Computed values

At the r2SCAN meta-GGA level, HfGeSi2O8 [Immm] shows a formation energy from the elements of -2.75 eV per atom.
According to GGA-PBE, AlNiCu2 [F-43m, No. 216] (under 10 GPa) has a density of states N(E) averaged over approximately E_F ± 0.2 eV of 0.386 states/eV per atom and a Fermi velocity averaged over the Fermi surface of 8.354 10⁵ m/s.
At the r2SCAN meta-GGA level, Al2AsNO8 [P222] shows a calculated E_gap of 3.38 eV.
According to HSEsol, MnTe [Fm-3m] (remark: not the ground state) has a highest spin magnetic moment among all atomic sites of 4.476 μ_B. Experiment gives MnTe (NiAs type, P63/mmc) an ordered moment of 5 μB (for Mn).
According to GGA-PBE, a two-dimensional crystal of GaIn3Se3S (biaxial in-plane strain ε = +1.2%) (remark: doubtful) has a harmonic mean of the directional hole effective masses of 3.277 m0.
At the GGA-PBE level, AgAuPd2 [C2/m, No. 12] shows an a-axis length of 9.463 Å, a lattice parameter b of 2.853 Å, a unit-cell edge length c of 4.963 Å, a mass density of 13.03 g cm⁻³, a mean nearest-neighbour distance of 2.848 Å and a conventional unit cell angle β of 99.89 degrees.
According to PBE+U, H4NiO2BrCl [Cm, No. 8] (remark: doubtful) has an electron effective mass m* of 2.22 m0.
According to RPBE, B2NP [P3m1, No. 156] has a harmonic mean of the directional hole effective masses of 0.315 m0.
According to rev-vdW-DF2, ZnCdSeTe [Pmm2, No. 25] (-1% isotropic strain within the (001) plane) has an E_strain of 0.859 meV per atom and an average in-plane normal stress (+ tensile, − compressive) of -0.488 GPa.
According to GGA-PBEsol, yttrium scandate [P6_3/mmc, No. 194] has a calculated direct band gap of 3.230 eV.
At the GGA-PBEsol level, rhombohedral lanthanum aluminate [R-3c, No. 167] (remark: doubtful) shows a harmonic mean of the directional hole effective masses of 1.604 m0.
At the GGA-PBE level, NiCs2Sb2 [Cmcm, No. 63] shows a formation energy from the elements of -0.35 eV per atom.